1. c-BN, Si–vacancy defect pair (Si_B–V_B), charge -1, spin 1/2, about Cs symmetry, nucleus: B with 4 N at 1.52 to 1.59 Å, 1.52 Å from the atom with the most spin: hybrid DFT (HSE06) (remark: in a test radical the isotropic part was over 25% off the all-electron value) isotropic ¹¹B hyperfine coupling a -20.2 MHz, axial ¹¹B hyperfine coupling b (A∥ = a + 2b) 3.09 MHz